Simulation summary

## AgZnVO₄ in #82
r2SCAN results
volume: 15.0 Å^3/atom

## RbNaBe₂F₆ in #1
r²SCAN+rVV10 results
mass density: 2.91 g cm⁻³
formation energy ΔE_cp relative to the most competing phases: 26 meV per atom
atomization energy per atom: 4.86 eV atom⁻¹

## BaGa₄O₇ in #15, gap: G0W0
the Bethe-Salpeter equation (on r²SCAN's bands) results
lowest singlet exciton binding energy from the Bethe–Salpeter equation: 0.544 eV
energy offset ΔE of the lowest optically bright exciton from the lowest singlet state: 0.000 meV
offset above S_1 of the lowest singlet exciton that is not optically dark: 0.000 meV

## KPtP in P63/mmc
r2SCAN results
net magnetization: 0.00 μ_B/atom

## Cs2Mo3Te3 in P-6m2
r²SCAN+rVV10 results
maximum plasma frequency: 3.34 eV
ω_p,max/ω_p,mid: 7.7

## AcTeBr in #59
r2SCAN results
mass density: 5.48 g cm⁻³
formation energy ΔE_cp relative to the most competing phases: 106 meV per atom
atomization energy per atom: 4.42 eV atom⁻¹

## GaGeP in #156
r2SCAN results
volume: 21.1 Å^3/atom

## Hg₂SnSe₄ in #121
r2SCAN results
static ε_r: 16.6